Calculated properties

At the r²SCAN+rVV10 level, the band of the symmetric Si-O stretch of OH bonded to Si (one mode per cell) at the reacting site before the step O-H* + (O)2Hf(NEtMe)2* → (O)3Hf(NEtMe)* + HNEtMe (earlier: Hf(NEtMe)4 binds at O-H and loses NEtMe as HNEtMe, then the grafted group loses NEtMe as HNEtMe to another O-H) on amorphous SiO2 with 4.1 OH/nm² (in-plane cell area of 1.5 nm²) (remark: not checked against measurements; one small patch, and a learned potential made the glass) shows an infrared intensity per cell for polarization perpendicular to the surface of 34 km/mol.
At the DFT-PBEsol level, the band of the bend of OH bonded to Ga and Si (the lower in wavenumber of 2 such; one mode per cell) at the reacting site after the step O-SiH2(NHtBu)* + H2O → O-SiH2(OH)* + tBuNH2 (earlier: SiH2(NHtBu)2 binds at O-H and loses NHtBu as tBuNH2) on amorphous InGaZnO4 with 6.9 OH/nm² (in-plane cell area of 1.2 nm²) (remark: not checked against measurements; one small patch, and a learned potential made the glass; the product may have lower forms; less sure, as it couples to atoms that were held) shows an infrared intensity per cell for polarization perpendicular to the surface of 0.9 km/mol.
According to r²SCAN+rVV10, the band of the bend of OH bonded to two Hf (mixed with the Ti-O stretch of O bonded to Hf and Ti; the 4th highest in wavenumber of 5 such; one mode per cell) at the reacting site after the step O-H* + TiCl4 → O-TiCl3* + HCl on hydroxylated monoclinic HfO2(-111), with 2.3 terminal OH and 2.3 bridging OH per nm² (1.3 nm² cell) (remark: not checked against measurements; the product may have lower forms) has an infrared intensity per cell for polarization perpendicular to the surface of 7.5 km/mol.
At the DFT-PBEsol level, the band of the Al-C stretch of CH3 bonded to Al and Ru (mixed with the symmetric Ru-O stretch of O bonded to Al and three Ru; Al-C stretch of CH3 bonded to Al; the lower in wavenumber of 2 such; one mode per cell) at the reacting site after the step AlMe3 → AlMe2* + Me* on Ru(0001), with a quarter layer of O in hcp hollows (2×2) (in-plane cell area of 1.0 nm²) (remark: not checked against measurements; the product may have lower forms) shows an infrared intensity per cell for polarization perpendicular to the surface of 11 km/mol.
According to DFT-PBEsol, the band of the O-H stretch of hydrogen-bonded OH bonded to two Al (one mode per cell) at the reacting site before the step O-H* + Si(nPr)Cl3 → O-Si(nPr)Cl2* + HCl on hydroxylated α-Al2O3(0001) (15.3 bridging OH/nm²) (in-plane cell area of 1.4 nm²) (remark: not checked against measurements; rough, from few k-points) has an in-plane IR intensity per cell (x + y) of 700 km/mol.
At the DFT-PBEsol level, the band of the bend of BH bonded to B and Si (mixed with the torsion of BH2 bonded to B; wag of BH2 bonded to B; the lower in wavenumber of 2 such; one mode per cell) at the reacting site after the step Si-H* + B2H6 → Si-B2H5* + H2 on H-passivated Si(100)-2×1 surface made up of H–Si–Si–H dimers (in-plane cell area of 1.2 nm²) (remark: not checked against measurements; the product may have lower forms) shows an infrared intensity per cell for polarization perpendicular to the surface of 0.1 km/mol.
According to DFT-PBEsol, the band of the up-and-down vibration of H bonded to three Mo (mixed with the in-plane vibration of H bonded to three Mo; one mode per cell) at the reacting site after the step NH3 → NH2* + H* (NH3 dissociates at a bond to H) on Mo(110) with 0.5 ML O in threefold hollows, (2×1) (in-plane cell area of 1.1 nm²) (remark: not checked against measurements; the product may have lower forms) has an infrared intensity per cell for polarization perpendicular to the surface of 0.7 km/mol.
At the r²SCAN+rVV10 level, the band of the scissor of NH2 bonded to Si (2 modes per cell) at the reacting site after the step N-H* + RuCp2 → N-Ru(C5H5)* + CpH on β-Si3N4(0001) with NH2 and NH coverages of 6.0 and 6.0 nm⁻² (in-plane cell area of 1.5 nm²) (remark: not checked against measurements; the product may have lower forms) shows an infrared intensity per cell for polarization perpendicular to the surface of 12 km/mol.